{"formula": "non-crystalline SiO₂ with 4.1 surface OH groups per square nanometer", "case": "reaction CoCp(CO)2 → Co(C5H5)(CO)* + CO (CoCp(CO)2 = dicarbonyl(cyclopentadienyl)cobalt) at a full inhibitor layer of acetic acid (bound by AcOH + OH* → C2H3O2* + H2O; 3.4 per nm²), less one molecule per cell,, 1.45 nm² cell, gas at 10 Pa", "xc": "transition-state theory on HSE06-D3(BJ)//r2SCAN+rVV10", "remark": "not checked against measurements; a higher saddle may lie on the way; no saddle was found; one patch of a glass that a learned potential made; the products lie above the transition state; the slab has a lower form; with estimated vibrations", "common logarithm of the net per-site reaction rate in s⁻¹ at 150 °C, competition from other reactions ignored": -14.7, "common logarithm of the net per-site reaction rate in s⁻¹ at 250 °C, competition from other reactions ignored": -11.7, "common logarithm of the net per-site reaction rate in s⁻¹ at 350 °C, competition from other reactions ignored": -9.7}
{"formula": "non-crystalline HfO₂ with 6.7 surface OH groups per square nanometer", "case": "reaction GaCl3 → GaCl2* + Cl* at a full inhibitor layer of aniline (bound by aniline + OH* → C6H6N* + H2O; 4.2 per nm²), less one molecule per cell,, 1.19 nm² cell, gas at 10 Pa", "xc": "transition-state theory on optB88-vdW//r2SCAN+rVV10", "remark": "not checked against measurements; in the adsorbed product the ligand only bridges to the surface; one patch of a glass that a learned potential made; the product can fall back, so it assumes a further step that takes 1 s; with estimated vibrations", "common logarithm of the net per-site reaction rate in s⁻¹ at 150 °C, competition from other reactions ignored": -5.8, "common logarithm of the net per-site reaction rate in s⁻¹ at 250 °C, competition from other reactions ignored": -6.7, "common logarithm of the net per-site reaction rate in s⁻¹ at 350 °C, competition from other reactions ignored": -7.8}
{"formula": "O-Ru(dmpd)*-decorated amorphous Ta₂O₅ (4.7 OH per nm²), made by O-H* + Ru(dmpd)2 → O-Ru(dmpd)* + Hdmpd", "case": "reaction Ru(dmpd)* + H2 → RuH* + Hdmpd, 1.27 nm² cell, gas at 10 Pa", "xc": "transition-state theory on r2SCAN+rVV10", "remark": "not checked against measurements; one patch of a glass that a learned potential made; the precursor's own reaction is doubtful; the reference surface relaxed to a lower form; the slab has a lower form", "Arrhenius activation energy for desorption of the gaseous product at 250 °C [eV]": 3.21, "log₁₀ of the Arrhenius prefactor for desorption of the gaseous reaction product, in s⁻¹, at 250 °C": 20.2, "lg(k_des/s⁻¹) for gaseous product desorption, T = 250 °C": -10.7}
{"formula": "OH-terminated wz-CoO(0001), 5.7 bridge-bonded OH per nm², a model for cobalt's native oxide", "case": "inhibitor layer of ethanol (bound by EtOH + OH* → C2H5O* + H2O), 1.40 nm² cell", "xc": "rev-vdW-DF2//r2SCAN+rVV10", "remark": "r2SCAN+rVV10 missed its lab check on layers' densities and losses; this method nearly closes the oxide's gap", "areal density at saturation (limit: no sites left, or further molecules bound more than 0.9 eV less strongly than the first) [molecules per nm²]": 5.7}
{"formula": "AlN(0001) (3 NH₂ + 1 NH₃ on every four surface Al atoms) with the surface product of N-H* + MoO₂Br₂ → N-MoO₂Br* + HBr", "case": "reaction MoO2Br* + H2 → MoHOBr(OH)*, 1.00 nm² cell, gas at 10 Pa", "xc": "transition-state theory on rev-vdW-DF2//r2SCAN+rVV10", "remark": "not checked against measurements; the adsorbed and transition states count from slightly different forms of the surface; the polar slab has an unscreened field; the precursor's own reaction is doubtful; the product can fall back, so it assumes a further step that takes 1 s; the reference surface relaxed to a lower form; with estimated vibrations", "common logarithm of the net per-site reaction rate in s⁻¹ at 150 °C, competition from other reactions ignored": -21.1, "common logarithm of the net per-site reaction rate in s⁻¹ at 250 °C, competition from other reactions ignored": -19.0, "common logarithm of the net per-site reaction rate in s⁻¹ at 350 °C, competition from other reactions ignored": -17.6, "common logarithm of the net per-site reaction rate in s⁻¹ at 450 °C, competition from other reactions ignored": -16.6}
{"formula": "non-crystalline InGaZnO₄ with 6.9 surface OH groups per square nanometer", "case": "tetrakis(tert-butoxo)hafnium adsorbed, 2.33 nm² cell", "xc": "ωB97M-V//r2SCAN+rVV10", "remark": "not checked against measurements; includes a rearrangement of the surface; one patch of a glass that a learned potential made; the adsorbed molecule has a nearly broken bond; the slab has a lower form", "adsorption energy for molecular (undissociated) adsorption, negative if favourable [eV]": -2.87}
{"formula": "a-WO₃ with 4.1 OH/nm² (W native oxide model)", "case": "(1-ethyl-1,4-cyclohexadiene)(ethylbenzene)ruthenium adsorbed, 1.46 nm² cell, gas at 10 Pa", "xc": "transition-state theory on optB88-vdW//r2SCAN+rVV10", "remark": "not checked against measurements; an electron probably moves on adsorption; crowded by its periodic images; one patch of a glass that a learned potential made; the adsorbed molecule is an ion", "common logarithm of the fraction of sites occupied by the intact molecule at equilibrium at 250 °C, disregarding reactions": -0.9}
{"formula": "clean W(110) surface", "case": "reaction MoCl5 → MoCl4* + Cl* at a full inhibitor layer of phenol (bound by phenol → C6H5O* + ½ H2; 2.7 per nm²), less one molecule per cell,, 1.48 nm² cell", "xc": "r2SCAN+rVV10", "interatomic distance between the reacting molybdenum and chlorine atoms at the transition state [Å]": 2.93, "interatomic distance between the reacting molybdenum and tungsten atoms at the transition state [Å]": 3.21, "interatomic distance between the reacting chlorine and tungsten atoms at the transition state [Å]": 2.40}
{"formula": "hydroxylated wz-ZnO(0001) slab with a bridging OH surface density of 5.6 nm⁻²", "case": "reaction O-[C3H9Si]* + Ru(EtCp)2 → O-Ru(EtCp)* + [C3H9Si]EtCp (Ru(EtCp)2 = bis(ethylcyclopentadienyl)ruthenium) at a full inhibitor layer of (dimethylamino)trimethylsilane (bound by SiMe3(NMe2) + H* → SiC3H9* + C2H7N; 2.8 per nm²), less one molecule per cell,, 1.44 nm² cell, gas at 10 Pa", "xc": "transition-state theory on HSE06-D3(BJ)//r2SCAN+rVV10", "remark": "not checked against measurements; from a constrained structure, not a true saddle; the polar slab has an unscreened field; with estimated vibrations", "log10[k(250 °C)/s⁻¹] for the adsorbed precursor state reacting": -38.2}
{"formula": "clean (100)-oriented TiN surface", "case": "reaction Mo(CO)6 → Mo(CO)5* + CO* at a full inhibitor layer of benzenethiol (bound by PhSH → C6H5S* + ½ H2; 2.8 per nm²), less one molecule per cell,, 1.78 nm² cell, gas at 10 Pa", "xc": "transition-state theory on r2SCAN+rVV10", "remark": "not checked against measurements; its electronic state is in doubt; the inhibitors move aside, over an unknown barrier; with estimated vibrations", "Arrhenius activation energy for reaction from the adsorbed state (250 °C) [eV]": 1.00, "log10 of the prefactor of the reaction from the adsorbed state in s⁻¹ at 250 °C": 13.1, "log10[k(250 °C)/s⁻¹] for the adsorbed precursor state reacting": 3.5, "log10 of the site-normalized forward reaction rate in s⁻¹ at 250 °C, treating the reaction as irreversible": -1.8}
{"formula": "amorphous MoO₃ with 4.1 OH/nm² (model of the native oxide on Mo)", "case": "reaction [C5H4N]H* + HfCl4 → [C5H4N]HfCl3* + HCl at a full inhibitor layer of pyridine (bound by pyridine → C5H4N* + H*; 2.0 per nm²), less one molecule per cell,, 1.46 nm² cell", "xc": "r2SCAN+rVV10", "remark": "not checked against measurements; a structure isn't fully relaxed; its electronic state is in doubt; one patch of a glass that a learned potential made", "ΔE_r for non-interacting reactants going to non-interacting products [eV]": 0.37}
{"formula": "clean Rh(111) surface", "case": "MoCl5 adsorbed on a full inhibitor layer of butanethiol (bound by BuSH → C4H9S* + ½ H2; 7.0 per nm²), 0.99 nm² cell", "xc": "transition-state theory on r2SCAN+rVV10", "remark": "not checked against measurements; r2SCAN+rVV10's magnetism here may be an artefact; the adsorbed precursor is ionized, so this holds only at about one per cell; with estimated vibrations", "Arrhenius E_des for intact molecular desorption at 400 °C [eV]": 0.99, "base-10 logarithm of the Arrhenius A factor for non-dissociative desorption in s⁻¹ at 400 °C": 16.8, "base-10 logarithm of the rate constant for desorption of the intact molecule in s⁻¹ at 250 °C": 7.3, "base-10 logarithm of the rate constant for desorption of the intact molecule in s⁻¹ at 400 °C": 9.4, "base-10 logarithm of the rate constant for desorption of the intact molecule in s⁻¹ at 550 °C": 10.8}
{"formula": "bare Pt(111)", "case": "reaction [C4H9O3P]H* + MoO2Cl2 → [C4H9O3P]MoO2Cl* + HCl at a full inhibitor layer of butylphosphonic acid (bound by BuPO3H2 → PC4H10O3* + ½ H2; 4.8 per nm²), 1.67 nm² cell, gas at 10 Pa", "xc": "transition-state theory on optB88-vdW//r2SCAN+rVV10", "remark": "not checked against measurements; a chelated product may be lower; with estimated vibrations", "lg(k_rev/s⁻¹), T = 400 °C": 12.4}
{"formula": "(OH + H)/Si(100)-(2×1) (1 OH and 1 H per dimer, all OH on the same side of the row)", "case": "reaction Si-H* + MoCl5 → Si-Cl* + MoHCl4 at a full inhibitor layer of (dimethylamino)trimethylsilane (bound by SiMe3(NMe2) + H* → SiC3H9* + C2H7N; 3.4 per nm²), 1.18 nm² cell, gas at 10 Pa", "xc": "transition-state theory on HSE06-D3(BJ)//r2SCAN+rVV10", "remark": "not checked against measurements; from a constrained structure, not a true saddle; its electronic state is in doubt; the final products' energy is unknown; with estimated vibrations", "common logarithm of the net per-site reaction rate in s⁻¹ at 250 °C, competition from other reactions ignored": -28.5, "common logarithm of the net per-site reaction rate in s⁻¹ at 400 °C, competition from other reactions ignored": -22.3, "common logarithm of the net per-site reaction rate in s⁻¹ at 550 °C, competition from other reactions ignored": -18.2}
{"formula": "clean Ru(0001) surface", "case": "dimethylbis(methylcyclopentadienyl)hafnium adsorbed on a full inhibitor layer of butanethiol (bound by BuSH → C4H9S* + ½ H2; 5.7 per nm²), less one molecule per cell,, 1.57 nm² cell", "xc": "transition-state theory on r2SCAN+rVV10", "remark": "not checked against measurements; with estimated vibrations", "Arrhenius E_des for intact molecular desorption at 250 °C [eV]": 0.59, "base-10 logarithm of the Arrhenius A factor for non-dissociative desorption in s⁻¹ at 250 °C": 18.4, "base-10 logarithm of the rate constant for desorption of the intact molecule in s⁻¹ at 150 °C": 11.4, "base-10 logarithm of the rate constant for desorption of the intact molecule in s⁻¹ at 250 °C": 12.7}
{"formula": "bare C54-TiSi2(001)", "case": "reaction C2H5O* → C2H4O + H* at a full inhibitor layer of ethanol (bound by EtOH → C2H5O* + H*; 5.1 per nm²), 1.57 nm² cell", "xc": "transition-state theory on r2SCAN+rVV10", "remark": "this method missed its lab check on layers' densities and losses; a lower path may exist; the loss may only thin the layer; the slab has a lower form; with estimated vibrations", "common logarithm of the net per-site reaction rate in s⁻¹ at 150 °C, competition from other reactions ignored": -8.5, "common logarithm of the net per-site reaction rate in s⁻¹ at 250 °C, competition from other reactions ignored": -3.8, "common logarithm of the net per-site reaction rate in s⁻¹ at 350 °C, competition from other reactions ignored": -0.8, "common logarithm of the net per-site reaction rate in s⁻¹ at 450 °C, competition from other reactions ignored": 1.2}
{"formula": "clean Cu(111) surface", "case": "reaction C5H7N2* + H2 → IMe + H* at a full inhibitor layer of 1,3-dimethylimidazol-2-ylidene (bound by IMe → C5H7N2* + ½ H2; 3.4 per nm²), 1.48 nm² cell, gas at 10 Pa", "xc": "transition-state theory on r2SCAN+rVV10", "remark": "this method missed its lab check on layers' densities and losses; a higher saddle may lie on the way; the loss may only thin the layer", "common logarithm of the net per-site reaction rate in s⁻¹ at 150 °C, competition from other reactions ignored": -4.9, "common logarithm of the net per-site reaction rate in s⁻¹ at 250 °C, competition from other reactions ignored": -3.4, "common logarithm of the net per-site reaction rate in s⁻¹ at 350 °C, competition from other reactions ignored": -2.3, "common logarithm of the net per-site reaction rate in s⁻¹ at 450 °C, competition from other reactions ignored": -1.6}
{"formula": "hydroxylated hexagonal La₂O₃(0001) slab with a surface OH concentration of 10.0 nm⁻²", "case": "reaction O-H* + MoCl5 → O-MoCl4* + HCl, 1.20 nm² cell", "xc": "r2SCAN+rVV10", "remark": "the saddle covers only an earlier part of the step; the saddle covers only part of the step; the saddle may be that of another motion; the slab has a lower form; the surface has many forms, and lower ones may exist", "H–Cl separation at the saddle point for the bond that forms [Å]": 1.99, "Mo–O separation at the saddle point for the bond that forms [Å]": 1.71, "d_TS(O–H) of the bond cleaved in the reaction [Å]": 1.01, "lower bound on the saddle-point imaginary frequency [cm^-1]": 38}
{"formula": "NiSi(010) (bare, space group Pnma, shortest axis b)", "case": "reaction Hf(NMe2)4 → C8H23HfN4* + H* (by C-H scission; Hf(NMe2)4 = tetrakis(dimethylamido)hafnium) at a full inhibitor layer of butanethiol (bound by BuSH → C4H9S* + H*; 4.4 per nm²), 1.13 nm² cell, gas at 10 Pa", "xc": "transition-state theory on optB88-vdW//r2SCAN+rVV10", "remark": "not checked against measurements; crowded by its periodic images; the slab has a lower form; with estimated vibrations", "Arrhenius activation energy for reaction from the adsorbed state (250 °C) [eV]": 2.56, "log10[k(250 °C)/s⁻¹] for the adsorbed precursor state reacting": -17.7}
{"formula": "4H-SiC(0001), with one OH on each top Si atom", "case": "reaction O-H* + Hf(MeCp)2Me(OMe) → O-Hf(MeCp)2Me* + MeOH (Hf(MeCp)2Me(OMe) = methoxo(methyl)bis(methylcyclopentadienyl)hafnium), 0.98 nm² cell", "xc": "r2SCAN+rVV10", "remark": "this method missed its lab check on barriers; on the hexagonally stacked one of this polytype's two terraces", "reaction barrier from the adsorbed state [eV]": 1.61, "transition-state energy referenced to the reactants at infinite separation [eV]": 0.79}
{"formula": "non-crystalline Al₂O₃ with 7.2 surface OH groups per square nanometer", "case": "reaction [C5H7O2]* + Mo(NMe2)4 → NMe2* + [C5H7O2]Mo(NMe2)3* (Mo(NMe2)4 = tetrakis(dimethylamido)molybdenum) at a full inhibitor layer of acetylacetone (enol) (bound by Hacac + OH* → C5H7O2* + H2O; 3.6 per nm²), 1.11 nm² cell", "xc": "HSE06-D3(BJ)//r2SCAN+rVV10", "remark": "not checked against measurements; from a constrained structure, not a true saddle; one patch of a glass that a learned potential made; the slab has a lower form; the top may be a constrained point on the way into the layer", "transition-state energy referenced to the reactants at infinite separation [eV]": 2.18}
{"formula": "Si₀.₅Ge₀.₅(100) with OH on each dimer's Si and H on its Ge, on alternate sides of the row", "case": "reaction O-[C3H9Si]* + HfCl4 → O-HfCl3* + [C3H9Si]Cl at a full inhibitor layer of (dimethylamino)trimethylsilane (bound by SiMe3(NMe2) + H* → SiC3H9* + C2H7N; 3.3 per nm²), less one molecule per cell,, 1.22 nm² cell, gas at 10 Pa", "xc": "transition-state theory on ωB97M-V//r2SCAN+rVV10", "remark": "not checked against measurements; one random arrangement of the alloy; with estimated vibrations", "log10[k(250 °C)/s⁻¹] for the adsorbed precursor state reacting": -9.3}
{"formula": "a-Si₂N₂O with NH₂, OH and NH surface densities of 1.7, 3.4 and 3.4 nm⁻²", "case": "reaction O-[C3H9Si]* + Hf(NMe2)4 → O-Hf(NMe2)3* + [C3H9Si]NMe2 (Hf(NMe2)4 = tetrakis(dimethylamido)hafnium) at a full inhibitor layer of (dimethylamino)trimethylsilane (bound by SiMe3(NMe2) + H* → SiC3H9* + C2H7N; 2.5 per nm²), 1.18 nm² cell, gas at 10 Pa", "xc": "transition-state theory on r2SCAN+rVV10", "remark": "not checked against measurements; an unconfirmed saddle; its edge-sharing tetrahedra may be unusually reactive; one patch of a glass that a learned potential made; the slab has a lower form; with estimated vibrations", "log10 of the prefactor of the reaction from the adsorbed state in s⁻¹ at 250 °C": 6.0, "log10[k(250 °C)/s⁻¹] for the adsorbed precursor state reacting": -19.7}
{"formula": "clean Co(0001) surface", "case": "reaction [C4H9O3P]H* + Ru(EtCp)2 → [C4H9O3P]Ru(EtCp)* + EtCpH (Ru(EtCp)2 = bis(ethylcyclopentadienyl)ruthenium) at a full inhibitor layer of butylphosphonic acid (bound by BuPO3H2 → PC4H10O3* + ½ H2; 5.4 per nm²), less one molecule per cell,, 1.47 nm² cell", "xc": "r2SCAN+rVV10", "remark": "not checked against measurements; from a constrained structure, not a true saddle", "transition-state energy referenced to the reactants at infinite separation [eV]": 3.28, "reaction barrier from the adsorbed state [eV]": 3.89}